Calculated properties

MACE-MPA-0 (machine-learned potential) run on CoNiInSb [P21] finished: lowest ω_opt(Γ) (< 0 if imaginary) = 70.48 cm-1